Simulation summary

crystal  space group  case  functional  remark  highest zone-center phonon [cm⁻¹]
LaAu2Cu2  I4/mmm  -  HSE  without LO-TO splitting  164
Cs2MgI2Cl2  I4/mmm  under uniaxial strain of -0.75% in the [100] direction  r²SCAN  without LO-TO splitting  218
Ta4TiVN6  P-6  -  GGA-PBEsol  without LO-TO splitting  751
In2Al2PSb3  Pmm2  -  PET-OMat-S (machine-learned potential)  without LO-TO splitting  335
Nb2TiSiC4  P3m1  +1.5% shear strain between [1-100] and [0001]  r²SCAN  without LO-TO splitting  733
ZnAl2GeN4  I-42m  -  PET-MAD-S 1.6 (machine-learned potential)  without LO-TO splitting  742
Rb2LiAsF6  Fm-3m  -  r²SCAN  without LO-TO splitting  468
Ir3In2Al  P4/mmm  +3.6% (001) biaxial strain, out-of-plane dimension fixed  HSE  without LO-TO splitting  332
InGa5As6  R3  -  GGA-PBEsol  without LO-TO splitting  264
PtNi2Si3  P4/mmm  -  HSE  without LO-TO splitting  348
MgZnO2  P4/nmm  -  GGA-PBEsol  without LO-TO splitting  566
MgCd3S3Te  Pmn21  in the unit cell of MgHg3S3Te  HSE  without LO-TO splitting  328
Mg2Zr2Cd  I4/mmm  -  MACE-MPA-0 (machine-learned potential)  without LO-TO splitting  218
Ga2AlSb3  Pmm2  -  r²SCAN  without LO-TO splitting  326
Sr4Pt  P2/m  in the unit cell of Ba4Pt  r²SCAN  without LO-TO splitting  114
YNi4In  F-43m  -  r²SCAN  without LO-TO splitting  292
Cd2Hg2SSe3  P3m1  -  MACE-MPA-0 (machine-learned potential)  without LO-TO splitting  235
Co3Ge  Pm-3m  -  PET-OMat-S (machine-learned potential)  without LO-TO splitting  262
TiPdAu2  Pmmn  -  MACE-MPA-0 (machine-learned potential)  without LO-TO splitting  198
ZrAuCu  P-6m2  -  GGA-PBEsol  without LO-TO splitting  209
TiZr2S3Se3  P3m1  on the lattice of HfZr2S3Se3  MACE-MPA-0+D3(BJ) (machine-learned potential)  without LO-TO splitting  305
BaPdCdGa  R3m  -  PET-OMAD-S (machine-learned potential)  without LO-TO splitting  175
MoSi2-type Zr2Pd  I4/mmm  +4.5% shear strain between [110] and [001]  HSE  without LO-TO splitting  236
LiFeF6  P312  in the unit cell of LiRuF6  GGA-PBEsol  without LO-TO splitting  660
LaPdCuZn  R3m  -  HSE  without LO-TO splitting  187
L12 Pt3Ag  Pm-3m  ε_biax = +0.8% in the (001) plane  HSE  without LO-TO splitting  202
RuGa2  Fddd  at a pressure of 1.5 GPa  PET-OMat-S (machine-learned potential)  without LO-TO splitting  280
Ca2NCl  R-3m  -  GGA-PBEsol  without LO-TO splitting  431
Zr3Au3Cu2  P-62m  -  GGA-PBEsol  without LO-TO splitting  225
In2Al4P3As3  P3m1  ε_biax = -1% in the (0001) plane  r²SCAN  without LO-TO splitting  463
Pb6Bi3IBr2  C2/m  -  r²SCAN  without LO-TO splitting  98
YScCO  P63mc  in the unit cell of YAlCO  GGA-PBEsol  without LO-TO splitting  742